Formula; Symmetry; Theory; Result
Cs2AgF6; I4/mmm; r²SCAN; heat of formation -2.03 eV per atom
ScCuOS; #129; r²SCAN; electron band mass 1.40 m0
Sc₃MnTl₄Se₈; #166; HSE; theoretical energy band gap 0.00 eV
Rh₃Co₃Mo₂; #38; r²SCAN; product of resistivity and electron mean free path along the least favourable axis 26.3 ×10⁻¹⁶ Ω m²